When FePO (P21/c) is calculated with r²SCAN (remark: doubtful: the cell is unstable against strain in DFT), the B_0 is 170 GPa.

We ran GGA-PBEsol on Cs3ClBr2 (P-3m1) and found that its B_0 is 13 GPa.

When YTeS (Cm) is calculated with GGA-PBEsol, the B_0 is 50 GPa.

When In9Ir2Sr (P6/mmm) is calculated with MACE-MPA-0 (machine-learned potential), the B_0 is 55 GPa.

When Ca2KCsP2 (P4mm) is calculated with GGA-PBEsol, the B_0 is 25 GPa.

We ran r²SCAN on RbBeSb (P63/mmc) and found that its B_0 is 32 GPa.

When CuZnPd2Pt4Mg8 (P2/m) is calculated with PET-MAD-S 1.6 (machine-learned potential), the B_0 is 95 GPa.

We ran HSE06 on Ni3Ag3Ga2 (Pmmm) and found that its B_0 is 132 GPa.

We ran BLYP on NbIr2 (P6/mmm) and found that its B_0 is 260 GPa.

When Nb7Ta2 (C2/m) (at 2 GPa) is calculated with HSE06, the B_0 is 194 GPa.

We ran GGA-PBEsol on AuKSe2 (P4/mbm) and found that its B_0 is 24 GPa.

When AlSc2Sb (Cmcm) (on the lattice of Sc2SnSb) is calculated with GGA-PBEsol, the B_0 is 57 GPa.

When PtLiBa (P4/nmm) is calculated with SOGGA, the B_0 is 41 GPa.

We ran GGA-PBEsol on Ga2Zn4Y (Cmmm) (at 5 GPa) and found that its B_0 is 109 GPa.

We ran r²SCAN on Pd2AuSn (P4/mmm) and found that its B_0 is 154 GPa.

When Pd7NiZr4Mg4 (Cm) is calculated with SevenNet-0 (machine-learned potential), the B_0 is 118 GPa.

When TlGeBiI6 (P312) is calculated with GGA-PBEsol, the B_0 is 15 GPa.

When Y3As2 (R-3m) is calculated with GGA-PBEsol, the B_0 is 59 GPa.

When MoNbCN (C2/m) is calculated with MACE-MPA-0 (machine-learned potential), the B_0 is 239 GPa.

We ran rVV10 on C20H16Cl4Cu4P4 (P-1) and found that its B_0 is 14 GPa.

When Ti2Nb2WRu3 (I4mm) is calculated with MACE-MPA-0 (machine-learned potential), the B_0 is 218 GPa.

We ran GGA-PBEsol on NiRb2Cl5 (I4mm) and found that its B_0 is 14 GPa.

We ran GGA-PBEsol on CrH3 (Pm-3m) and found that its B_0 is 161 GPa.

When Ni4Ti3 (I4/mmm) is calculated with PET-OMat-S (machine-learned potential), the B_0 is 152 GPa.

When MgPd5Al2 (I4/mmm) is calculated with PET-OMat-S (machine-learned potential), the B_0 is 131 GPa.

When AgScGe2 (P4/nmm) is calculated with PET-MAD-S 1.6 (machine-learned potential), the B_0 is 89 GPa.

We ran PET-OMAD-S (machine-learned potential) on Al2ZnTe4 (P-42m) and found that its B_0 is 36 GPa.

We ran MACE-MPA-0 (machine-learned potential) on RuNiCu3Al5 (P4mm) and found that its B_0 is 146 GPa.

When ScPt5As (P4/mmm) is calculated with r²SCAN, the B_0 is 207 GPa.

We ran r²SCAN on CSi4 (I41/amd) and found that its B_0 is 122 GPa.

When Fe5VTa4 (P4/mmm) is calculated with GGA-PBEsol, the B_0 is 238 GPa.

When In2CN2O2 (P63/mmc) is calculated with r²SCAN, the B_0 is 148 GPa.